## Co2PtAl3 (#10)
PET-OMat-S (machine-learned potential) results
bulk modulus: 170 GPa

## NiCuAl3 (#160)
DFT-r2SCAN results
formation energy: -0.23 eV per atom